Q: What does HISS give for a Si dangling bond (backed by three O) with added H near the interface of SiO2 on Si(001) (model 4) (3.8 Å into the amorphous SiO2 from interface 1) (remark: one site in one model; shallow levels aren't counted; a lower structure may be missing)?
A: The stable charge state throughout the Si band gap is 0.00 e.